Computed values

## initially bare Si(100), with buckled dimers (p(2×2)), then modified (added HF: 5.1 per nm²), recoil ejection of F from the surface, kick along the outward normal to the F atom, which has 1 F-Si bond to the surface and is outermost, 1.18 nm² cell at 0 K, one trajectory after a recoil of 7.753 eV
r2SCAN molecular dynamics results
peak magnitude of the restoring force acting on the F recoil: 4.12 eV/Å
F rise at F_max: 0.54 Å
polar ejection angle θ as the F clears the surface: 27 deg
kinetic energy of F parallel to the surface at the moment of escape: 0.19 eV
slab kinetic energy as the F atom clears the surface: 0.55 eV
maximum atomic displacement in the slab as the F atom clears the surface: 0.69 Å